When the rhombohedral RhLa$_2$ (11$\bar{2}$0) surface (space group R$\bar{3}$m) (8.5 Å film) is calculated with r²SCAN, the work function Φ is 2.90 eV.
We ran HSE on the cubic Zn$_2$Pd$_6$B (111) surface (space group Fm$\bar{3}$m) (9.1 Å film) and found that its work function Φ is 4.61 eV.
We ran DFT-LDA on the hexagonal IrB$_3$ (11$\bar{2}$0) surface (space group P$\bar{6}$m2) (7.3 Å film) and found that its work function Φ is 5.72 eV.
We ran GGA-PBEsol on the tetragonal PtY$_5$S$_4$ (100) surface (space group I4/mmm) (7.8 Å film) and found that its work function Φ is 3.09 eV.
When a (110) thin film of Ru$_3$MoSi$_2$ (about 8 Å thick (on the ordered crystal's own axes), with Pt for the outermost Ru) is calculated with rev-vdW-DF2, the work function Φ is 4.96 eV.
We ran r2SCAN+SOC on the tetragonal MoTa$_5$ (110) surface (space group P4/mmm) (9.2 Å film) and found that its work function Φ is 4.84 eV.
We ran GGA-PBEsol on the monoclinic SnIn$_2$Au$_6$ (100) surface (space group C2/m) (8.7 Å film) and found that its work function Φ is 4.52 eV.
When the (001) surface of V4Rh4Co (space group I4/mmm) (7.3 Å film) is calculated with HISS, the work function Φ is 4.33 eV.
When the tetragonal Ir$_2$Mo (101) surface (space group I4$_1$/amd) (7.6 Å film) is calculated with GGA-PBEsol, the work function Φ is 4.95 eV.
We ran rev-vdW-DF2 on the C49-TiSi$_2$ (110) surface (17.0 Å film) and found that its work function Φ is 3.62 eV. In experiments on TiSi2 (Fddd), the work function is 3.95 eV.
When the orthorhombic PuSi (001) surface (space group Pnma) (8.4 Å film) is calculated with GGA-PBEsol, the work function Φ is 3.60 eV.
We ran BEEF-vdW on a (110) thin film of AgFeZr$_4$ (about 9 Å thick, with Ta for the outermost Zr) and found that its work function Φ is 3.89 eV.
When the (100) surface of CaAg2Ga (space group Pnma) (3.9 Å film) is calculated with MS-B86bl, the work function Φ is 2.62 eV.
When the tetragonal CuAu$_2$Ta (110) surface (space group P4/mmm) (4.1 Å film) is calculated with r²SCAN, the work function Φ is 4.50 eV.
When the tetragonal Cu$_3$CoSc$_4$ (110) surface (space group P4/mmm) (6.7 Å film) is calculated with HISS (remark: doubtful), the work function Φ is 3.51 eV.
We ran BEEF-vdW on the tetragonal ZnTi$_8$ (001) surface (space group I4/mmm) (7.8 Å film) and found that its work function Φ is 3.87 eV.
When the (100) surface of Sr3Ga4 (space group Immm) (4.3 Å film) is calculated with GGA-PBEsol, the work function Φ is 2.69 eV.
When the monoclinic Ti$_3$Zr$_2$Si$_4$ (010) surface (space group P2$_1$/c) (13.5 Å film) is calculated with r2SCAN+SOC, the work function Φ is 3.23 eV.
When the orthorhombic Ni$_2$ZrMg (010) surface (space group Amm2) (5.0 Å film) is calculated with DFT-LDA, the work function Φ is 4.16 eV.
We ran HSE on a substitutional bromine impurity at the selenium site (site 1 of 6) in a sheet of Mo$_4$WS$_4$Se$_6$ (1 in 12) (remark: doubtful) and found that its work function Φ is 4.39 eV.
When the monoclinic AlAu$_3$Pd (001) surface (space group C2/m) (18.4 Å film) is calculated with HSE, the work function Φ is 4.46 eV.
We ran HSE on the tetragonal AuY$_5$Se$_4$ (100) surface (space group I4/m) (9.0 Å film) and found that its work function Φ is 2.79 eV.
We ran GAM on the hexagonal InPd$_2$Sr (10$\bar{1}$0) surface (space group P6$_3$/mmc) (7.9 Å film) and found that its work function Φ is 3.25 eV.
When the tetragonal ZnPdLa$_4$ (101) surface (space group P4/mcc) (4.7 Å film) is calculated with r²SCAN, the work function Φ is 2.80 eV.
We ran GGA-PBEsol on the trigonal In$_3$AuCo (11$\bar{2}$0) surface (space group P3m1) (4.5 Å film) and found that its work function Φ is 4.29 eV.
We ran HSE on the (10-10) surface of Hf2ZnC (space group P63/mmc) (14.0 Å film) and found that its work function Φ is 3.81 eV.
We ran AM05 on the cubic ZnCoMn$_2$ (110) surface (space group F$\bar{4}$3m) (4.0 Å film) and found that its work function Φ is 3.68 eV.
We ran DFT-LDA on the monoclinic Rh$_3$Ir$_7$ (100) surface (space group C2/m) (13.5 Å film) and found that its work function Φ is 5.24 eV.
When the (100) surface of Ba2Sc2Sb2P (space group I4/mmm) (9.8 Å film) is calculated with r²SCAN, the work function Φ is 2.45 eV.
We ran HISS on the orthorhombic In$_2$CuLa (100) surface (space group Cmcm) (9.0 Å film) and found that its work function Φ is 3.57 eV.
When the tetragonal Bi$_3$InTe$_4$ (100) surface (space group I4/mmm) (6.4 Å film) is calculated with r²SCAN, the work function Φ is 3.82 eV.
We ran GGA-PBEsol on the monoclinic Au$_5$Ta (100) surface (space group C2/m) (17.9 Å film) and found that its work function Φ is 4.66 eV.